Calculated properties

Within r²SCAN, Ca4Al6O13 (space group I-43m) is found to have a fully quasi-harmonic mean linear thermal expansivity at T = 300 K computed with r2SCAN of 1.6 ×10⁻⁶ K⁻¹ and an absolute ratio of negative- to positive-Grüneisen mode contributions to thermal expansion at 300 K, calculated with r²SCAN of 63 %. Cu3 In1 (space group P6_3/mmc) was studied in r²SCAN, where its fully quasi-harmonic mean linear thermal expansivity at T = 300 K computed with r2SCAN equals 21.2 ×10⁻⁶ K⁻¹ and its absolute ratio of negative- to positive-Grüneisen mode contributions to thermal expansion at 300 K, calculated with r²SCAN equals 0.00 %.